Computed values

Task: estimate the r2SCAN result for intermetallic UNpMnFe [F-43m].
Answer: reflectivity (450 nm) 60 %, reflectivity (550 nm) 65 %, reflectivity (633 nm) 66 % and reflectivity (650 nm) 65 %

Q: What does r2SCAN give for intermetallic BaNi2Sn [R-3m]?
A: The reflectivity (450 nm) is 44 %, the reflectivity (550 nm) is 50 %, the reflectivity (633 nm) is 48 % and the reflectivity (650 nm) is 47 %.

Q: What does r2SCAN give for intermetallic ScZr2Ir [Immm]?
A: The reflectivity (450 nm) is 52 %, the reflectivity (550 nm) is 56 %, the reflectivity (633 nm) is 56 % and the reflectivity (650 nm) is 56 %.

Task: estimate the r2SCAN result for LaIr2GaGe (lanthanum iridium gallium germanide) [P4/nmm].
Answer: reflectivity (450 nm) 49 %, reflectivity (550 nm) 50 %, reflectivity (633 nm) 45 % and reflectivity (650 nm) 47 %

Q: What does r2SCAN give for SrCaB12 [P4/mmm]?
A: The reflectivity (450 nm) is 34 %, the reflectivity (550 nm) is 30 %, the reflectivity (633 nm) is 28 % and the reflectivity (650 nm) is 28 %.

Task: estimate the r2SCAN result for Sr2Pt2Si [C2/c].
Answer: reflectivity (450 nm) 50 %, reflectivity (550 nm) 53 %, reflectivity (633 nm) 55 % and reflectivity (650 nm) 56 %

Q: What does r2SCAN give for intermetallic ScMgRhCu [F-43m]?
A: The reflectivity (450 nm) is 42 %, the reflectivity (550 nm) is 42 %, the reflectivity (633 nm) is 58 % and the reflectivity (650 nm) is 61 %.

Task: estimate the r2SCAN result for intermetallic ScPd3Ga3 [R-3].
Answer: reflectivity (450 nm) 56 %, reflectivity (550 nm) 58 %, reflectivity (633 nm) 60 % and reflectivity (650 nm) 60 %

Q: What does r2SCAN give for α-Ta3P?
A: The reflectivity (450 nm) is 51 %, the reflectivity (550 nm) is 54 %, the reflectivity (633 nm) is 55 % and the reflectivity (650 nm) is 55 %.

Task: estimate the r2SCAN result for intermetallic Pt2CuIn [P4/mmm].
Answer: reflectivity (450 nm) 54 %, reflectivity (550 nm) 56 %, reflectivity (633 nm) 59 % and reflectivity (650 nm) 60 %

Q: What does r2SCAN give for intermetallic CaMgPd [P-62m]?
A: The reflectivity (450 nm) is 53 %, the reflectivity (550 nm) is 70 %, the reflectivity (633 nm) is 76 % and the reflectivity (650 nm) is 77 %.

Q: What does r2SCAN give for NiCuSb2 [P-3m1]?
A: The reflectivity (450 nm) is 57 %, the reflectivity (550 nm) is 66 %, the reflectivity (633 nm) is 72 % and the reflectivity (650 nm) is 72 %.